DFT results

Compound, Space group, Theory, Remark, Mixing energy relative to BaSiF₆ and BaSiCl₆ in the Fm3̄m structure [meV/atom]
BaSiCl₄F₂, No. 139, AM05, doubtful: the cell and its end members may not have kept one structure, -8.792
BaSiCl₅F, No. 107, DFT-r2SCAN, doubtful: the cell and its end members may not have kept one structure, -9.942